BLYP predicts that a (0001)-oriented surface of phenacite-type Ge3N4 (6.2 Å thin film) (remark: doubtful: it includes the strain energy of another functional's geometry) has a γ_surf of 1.65 J m-2.
PW91 predicts that the (0001) surface of Li2AgP [P63/mmc] (3.8 Å film) has a γ_surf of 0.45 J m-2.
DFT-PBEsol gives the (100) surface of CeCuSb2 [P4/nmm] (8.7 Å film) a γ_surf of 1.04 J m-2.
DFT-PBEsol gives a (11-20)-oriented surface of Al3NiPt [P3m1, No. 156] (8.3 Å thin film) (remark: doubtful: it includes the strain energy of another functional's geometry) a γ_surf of 1.84 J m-2.
MACE-MPA-0 (machine-learned potential) gives the (010) surface of Cd2SnO4 [Pbam] (10.0 Å film) a γ_surf of 0.80 J m-2.
DFT-PBE predicts that a (111)-oriented surface of PdAg3 [Pm-3m, No. 221] (9.4 Å thin film) has a γ_surf of 0.86 J m-2.
In the lab, InAs (F-43m) shows a surface energy of 0.43 J/m² (single crystal, (110) face, indentation). DFT-PBEsol predicts that the (001) surface of rock-salt InAs [Fm-3m] (8.5 Å film) has a γ_surf of 0.48 J m-2.
In experiments on the (001) surface of MgO (Fm-3m), the surface energy is 1.2 J/m² (rock-salt, (001) face). DFT (LDA) gives a (001)-oriented surface of MgO [Fm-3m, No. 225] (4.2 Å thin film) a γ_surf of 1.17 J m-2.
When SiO2 (amorphous) is measured, the mean surface energy is 0.259 J/m² (296 K, surface enthalpy, dried precipitated silica gel, heat of solution calorimetry). PET-MAD-S 1.6 (machine-learned potential) predicts that a (010)-oriented surface of SiO2 [Cc, No. 9] (4.4 Å thin film) has a γ_surf of 0.64 J m-2.
MACE-MPA-0 (machine-learned potential) predicts that a (101)-oriented surface of Bi2O2Te [I4/mmm, No. 139] (11.5 Å thin film) has a γ_surf of 0.41 J m-2.
When Al (Fm-3m) is measured, the mean surface energy is 1.08 J/m² (solid at melting point). PET-OMAD-S (machine-learned potential) gives a (111)-oriented surface of fcc Al (21.0 Å thin film) a γ_surf of 0.95 J m-2.
DFT (LDA) gives a (101)-oriented surface of Co2B [I4/mcm, No. 140] (7.9 Å thin film) (remark: doubtful: it includes the strain energy of another functional's geometry) a γ_surf of 3.39 J m-2.
PET-MAD-S 1.6 (machine-learned potential) gives a (100)-oriented surface of Al2GaSb2As [Imm2, No. 44] (4.3 Å thin film) a γ_surf of 0.53 J m-2.
DFT (LDA) predicts that the (010) surface of GaAlSb2 [Cm] (5.6 Å film) (remark: doubtful: it includes the strain energy of another functional's geometry) has a γ_surf of 0.41 J m-2.
DFT-PBEsol predicts that a (100)-oriented surface of WNbSi4 [C2/m, No. 12] (4.0 Å thin film) has a γ_surf of 2.37 J m-2.
PET-OMat-S (machine-learned potential) predicts that a (11-20)-oriented surface of Si3CGe2 [P3m1, No. 156] (3.6 Å thin film) has a γ_surf of 0.53 J m-2.